At the PBEsol ΔSCF on r2SCAN+rVV10 geometries level, a surface W atom (bonded to 10 W, and to 2 C of the adsorbate; level with the adsorbate-free surface's top heavy atom; one of 2 alike) beside intact adsorbed RuCp2 on adsorbate-free W (110) facet (at a coverage of 0.88/nm²) (remark: its lab check passed, but had no case like this; partly dissociated, with a bond stretched by over 18%) shows an E_B(W 4f7/2) (E_F = 0, calibrated to one experimental line) of 31.10 eV and a W 4f7/2 relative binding energy (substrate line set to zero) of -0.30 eV. According to r2SCAN ΔSCF on r2SCAN+rVV10 geometries, a W atom (in C5O5W; bonded to 5 C, and to O of the surface) of the adsorbed product of the step W(CO)6 → W(CO)5* + CO on monoclinic HfO2(-111) hydroxylated to 2.3 bridged and 2.3 terminal OH groups/nm² (at a coverage of 0.76/nm²) (remark: its lab check passed, but had no case like this; its calibration, in a metal, may not carry over; the product may have lower forms; less sure for a transition metal in a compound) has a W 4f7/2 binding energy (referenced to the vacuum level of the adsorbate-free surface, calibrated to one measured line) of 36.79 eV.